WC gives the (001) surface of InGaAl2O6 [C2/c] (7.8 Å film) an ionisation energy of 6.67 eV.
mBEEF predicts that Fe₂PbP₄O₁₄ [P1̄, triclinic] (remark: not the ground state) has a maximum spin magnetic moment on a single atom of 4.236 μ_B.
DFT-HSE06 predicts that Na_Si in MnP-type PtSi (1 in 16) has a substitution energy of 0.63 eV.
DFT-r2SCAN gives V_Ti[0] (next to 1 F and 5 O) in Ti₄Pb₂O₉F₂ [C2/m, monoclinic] (34-atom cell) a mean outward relaxation of the nearest neighbours around the defect of 0.265 Å and a maximum host-atom displacement of 0.914 Å.
DFT-PBEsol predicts that OsCoF₆ (112̄0) [R3̄, rhombohedral] (5.2 Å film) has a surface energy σ of 0.87 J/m2.
DFT-r2SCAN gives As_Fe in full-Heusler Co₂FeGe (1 in 8) a cell parameter a of 5.725 Å, a mean distance between the dopant and its 8 nearest neighbours of 2.470 Å and a relative change in volume per atom of 1.116 %.
DFT-r2SCAN gives IrRu₂Sc₃ (110) [P4/mmm, tetragonal] (9.0 Å film) a surface energy σ of 2.10 J/m2.
DFT-r2SCAN gives a neutral V vacancy (16-fold site) in Ti2V11 [R-3m] (52-atom cell) a mean outward relaxation of the nearest neighbours around the defect of 0.051 Å and a maximum host-atom displacement of 0.225 Å.
DFT (LDA) gives CuAu₂Ti [P4/mmm, tetragonal] (remark: doubtful: it includes the strain energy of another functional's geometry) an E_form of -0.26 eV atom⁻¹.
DFT-r2SCAN predicts that MnMgSe₂O₈ [I4̄m2, tetragonal] has a cell parameter a of 6.801 Å and a c-axis length of 6.096 Å.
DFT-r2SCAN predicts that Mg substituting for Mo (6-fold site) in Mo3B2 [P4/mbm] (16.7% Mg) has a density of electronic states g(E) within roughly 0.4 eV on either side of the Fermi level of 0.323 states/eV per atom.
DFT-HSE06 gives Zn_Hg in fluorite-type HgF₂ (1 in 16) a theoretical widest DOS gap near the Fermi level EF of 2.939 eV and a theoretical energy gap between occupied and unoccupied states of 2.939 eV.
rev-vdW-DF2 predicts that Au4Cu [I4/mmm] has a density of electronic states g(E) within roughly 0.2 eV on either side of the Fermi level of 0.277 states/eV per atom.
DFT-HSE06 gives Cd_Au in AuLaS₂ [R3̄m, rhombohedral] (1 in 7) a theoretical widest DOS gap near the Fermi level EF of 1.722 eV, a theoretical energy gap between occupied and unoccupied states of 0.750 eV, a total magnetic moment per cell of 1 μ_B and a maximum spin magnetic moment on a single atom of 0.164 μ_B.
r2SCAN+D3(BJ) predicts that a two-dimensional structure of YFBr₂ [P6₃/mmc, hexagonal] (3 layers) has an electron affinity χ of 3.41 eV.
PET-OMAD-S (machine-learned potential) gives Cu₄PtTa [F4̄3m, cubic] a bulk modulus B of 205 GPa.